Formula  Space group  Case  Functional  Remark  Work function φ [eV]
(10-10) TiTa6Nb2 surface  P-3m1  film thickness 8.0 Å  GGA-PBEsol  -  4.0
(001) LaAgCu surface  C2/m  film thickness 11.5 Å  HSE  -  3.6
(110) Sn5Te6 surface  C2/m  film thickness 12.4 Å  WC  -  4.6
(110) CrFeSi surface  F-43m  film thickness 9.4 Å  MS2  -  4.6
(11-20) Sc2SbS surface  R3m  film thickness 3.7 Å  DFT-LDA  -  4.3
(010) Mn2Fe2Co surface  Fmmm  film thickness 3.9 Å  WC  -  4.7
Mg4Pt2GaGe  -  thin (11-20)-oriented layer, slab thickness of about 11 Å, indexed in the ordered cell, Mg atoms nearest the surface replaced with Cd  HISS  -  4.6
(001) LaAuIn surface  Pnma  film thickness 12.3 Å  GGA-PBEsol  -  3.1
(100) InAu3Sn surface  Pmmn  film thickness 11.1 Å  r²SCAN  -  4.3
(110) TiNb surface  P4/mmm  film thickness 9.7 Å  SOGGA  -  4.7
Ta6Al7  -  thin (10-11)-oriented layer, roughly 13 Å in thickness, outermost Al sites occupied by Si  HSE  -  3.9
Co5GaAl4  P4/mmm  (110) surface, 4.0 Å film  r²SCAN  -  4.6
(010) Nb3WMo2 surface  Cm  film thickness 4.8 Å  optB88-vdW  -  3.8
TiNb2  I4/mmm  (110) surface, 11.5 Å film  r²SCAN  -  4.6
RhCo2Pt  I-4m2  (100) surface, 3.7 Å film  HISS  -  4.5
(11-20) ordered Ba0.5Ca0.5As surface  P-6m2  film thickness 14.2 Å  rev-vdW-DF2  doubtful  2.8
(010) SrAgAl2Si surface  Imm2  film thickness 4.4 Å  vdW-DF-C09  -  3.1
(001) TaNbGe surface  Pnma  film thickness 12.7 Å  r²SCAN  -  4.3
(10-11) Y2Pd4Sn surface  R-3m  film thickness 7.7 Å  r²SCAN  -  3.2
Mg3Y2Au4  P-3m1  (10-10) surface, 12.3 Å film  r²SCAN  doubtful: the cell's symmetry or starting geometry may have kept it from a lower structure  3.2
(001) HfGe surface  Cmcm  film thickness 9.6 Å  r2SCAN+D3(BJ)+SOC  -  3.6
(10-11) PtAg surface  R-3m  film thickness 7.2 Å  r²SCAN  -  4.9
Ga2S2Te  -  ultrathin sheet  HSE  doubtful  5.4
Ta10Nb3  P-1  (010) surface, 16.2 Å film  r²SCAN  -  3.9